DFT results

crystal & space group & system & theory & remark & result \\
\hline
PtCa$_{2}$O$_{4}$ & Pbam & - & PBEsol & - & K$_{0}$ 128 GPa \\
Nb$_{2}$Zr$_{3}$CN$_{4}$ & Cm & Hf$_{Nb}$ (next to 3 C and 3 N), on 1 of 6 sublattice sites & HSE06 & - & density of states within about 0.4 eV of the Fermi energy 0.293 states/eV per atom \\
GaRu$_{3}$Sc$_{4}$ & R$\bar{3}$m & - & HSEsol & - & computed band gap E$_{g}$ 0.00 eV \\
In$_{2}$CaAs$_{2}$O$_{7}$ & R32 & S$_{O}$ (2-fold site), dopant: S, 14.3% & HSE06 & - & computed widest gap in the density of states around E$_{F}$ 3.035 eV; computed E$_{LUMO}$ − E$_{HOMO}$ 3.035 eV \\
PuNiC2 & Amm2 & - & rVV10 & - & density of states within about 0.2 eV of the Fermi energy 1.251 states/eV per atom; ⟨v$_{F}$⟩ 1.072 10⁵ m/s; spin polarization P close to the Fermi level 76.96 %; largest local spin magnetic moment μ$_{spin}$ 4.698 μB \\
Ni$_{7}$Pd & P4/mmm & Au$_{Pd}$, dopant: Au, 11.1% & r2SCAN & - & density of states within about 0.4 eV of the Fermi energy 1.189 states/eV per atom; spin polarization P close to the Fermi level -74.46 %; M$_{tot}$ per cell 48.85 μB; largest local spin magnetic moment μ$_{spin}$ 0.824 μB \\
La5LuO9 & P3m1 & neutral O vacancy (site 8 of 9), 45-atom cell & r²SCAN0 & - & computed widest gap in the density of states around E$_{F}$ 4.335 eV; computed E$_{LUMO}$ − E$_{HOMO}$ 1.366 eV \\
Zn$_{2}$SSe & Cm & Va$_{Se}$ (q = 0) (site 1 of 3), 36-atom simulation cell & HISS & - & computed widest gap in the density of states around E$_{F}$ 2.517 eV; computed E$_{LUMO}$ − E$_{HOMO}$ 2.517 eV \\
SnNi$_{4}$Sr$_{2}$As$_{3}$ & P$\bar{4}$m2 & Bi$_{Sn}$, on 1 of 4 sublattice sites & r2SCAN & - & substitution energy 0.59 eV \\
MnZnAc$_{2}$O$_{6}$ & C2/m & F$_{i}$ (q = 0), 30-atom simulation cell & B3LYP & - & computed E$_{LUMO}$ − E$_{HOMO}$ 2.200 eV; M$_{tot}$ per cell 8 μB; largest local spin magnetic moment μ$_{spin}$ 2.656 μB \\
Ge & P$\bar{3}$m1 & Ti$_{Ge}$, on 1 of 36 sublattice sites & PBEsol & - & computed E$_{LUMO}$ − E$_{HOMO}$ 0.083 eV \\
Al$_{2}$In$_{3}$Sb$_{5}$(100) surface & Imm2 & thickness t = 9.0 Å & PBEsol & - & computed smallest valence-to-conduction band gap at the same k-point 0.709 eV \\
Zr2TiS6 & P-3m1 & N substituting for S (site 2 of 3), 1 in 24 & HSE06+D3(BJ) & doubtful & substitution energy 2.34 eV \\
Pd$_{8}$Ti(001) surface & I4/mmm & thickness t = 5.8 Å & PBEsol & - & density of states within about 0.2 eV of the Fermi energy 1.013 states/eV per atom \\
SnMn$_{4}$O$_{8}$ & C2/m & Va$_{O}$ (q = 0) (site 2 of 3), 26-atom simulation cell & TM & not the ground state & M$_{tot}$ per cell 33.98 μB; largest local spin magnetic moment μ$_{spin}$ 4.446 μB \\
Ge3Si3C4 & Imm2 & P substituting for Ge (site 1 of 3), 1 in 15 & r2SCAN & - & unit-cell edge length a 3.263 Å; b-axis lattice constant 3.294 Å; lattice parameter c 23.72 Å; average distance from the dopant site to its 4 nearest neighbors 1.843 Å; ΔV$_{atom}$/V$_{atom}$ -0.819 % \\
CuPtZr$_{4}$ & P4/mmm & Va$_{Zr}$ (q = 0) (14-fold site), 24-atom simulation cell & PBEsol & - & density of states within about 0.4 eV of the Fermi energy 0.888 states/eV per atom \\
Ga$_{2}$ZnSr$_{2}$(010) surface & C2/m & thickness t = 7.1 Å & HSE12 & doubtful: it includes the strain energy of another functional's geometry & surface energy γ 0.78 J/m² \\
AgPt$_{2}$(10$\bar{1}$1) surface & P$\bar{3}$m1 & thickness t = 13.6 Å & optB88-vdW & - & electron work function 5.44 eV \\
BeV2O6 & C2 & - & r2SCAN & - & computed widest gap in the density of states around E$_{F}$ 2.770 eV; computed E$_{LUMO}$ − E$_{HOMO}$ 2.770 eV \\
CuPt$_{4}$Y$_{2}$Ge$_{3}$ & P$\bar{4}$m2 & Va$_{Pt}$ (q = 0) (site 2 of 3), 30-atom simulation cell & r2SCAN & - & density of states within about 0.4 eV of the Fermi energy 0.491 states/eV per atom \\
Ni$_{2}$CoMo$_{3}$Si$_{3}$(010) surface & Imm2 & thickness t = 8.1 Å & HSE06 & doubtful: it includes the strain energy of another functional's geometry & surface energy γ 1.87 J/m² \\
Hf$_{3}$Te & P1 & Va$_{Hf}$ (q = 0) (next to 10 Hf and 3 Te), 32-site supercell, μ_Hf at the Hf-rich limit & PBEsol & - & defect formation enthalpy ΔH$_{f}$ 2.12 eV \\
La3Pd5Si & C2/m & Ni substituting for Pd (12-fold site), 1 in 20 & HSE06 & - & density of states within about 0.4 eV of the Fermi energy 0.404 states/eV per atom \\
1T-TaSe$_{2}$ & - & - & rVV10 & - & density of states within about 0.4 eV of the Fermi energy 0.524 states/eV per atom \\
SnIn(11$\bar{2}$0) surface & P$\bar{6}$m2 & thickness t = 9.7 Å & HSE12 & - & electron work function 4.02 eV \\
Sc6PtSe2 & P-62m & - & optB88-vdW & doubtful: it includes the strain energy of another functional's geometry & E$_{f}$ -1.04 eV atom⁻¹ \\
Zr$_{4}$GeC$_{2}$As & - & slab cut parallel to the (11$\bar{2}$0) plane, approx. thickness 8 Å, Ti instead of the outermost Zr & r2SCAN & - & computed band gap E$_{g}$ 0.00 eV \\
GaIn$_{2}$P$_{3}$ & R3 & Va$_{P}$ (q = 0) (site 1 of 4), pure-element reservoirs, 24-atom supercell & PBEsol & doubtful & defect formation enthalpy ΔH$_{f}$ 1.93 eV \\
Hg2Zn8S2Te7Se & C2 & - & LDA & - & volume 25.6 Å³/atom \\
MgSc5Se6 & C2/m & - & PBEsol & - & volume 19.7 Å³/atom \\
In$_{2}$S$_{2}$Te & I4$_{1}$md & O$_{S}$, on 1 of 12 sublattice sites & r²SCAN+D3(BJ)-ATM & - & computed widest gap in the density of states around E$_{F}$ 1.878 eV; computed E$_{LUMO}$ − E$_{HOMO}$ 1.878 eV \\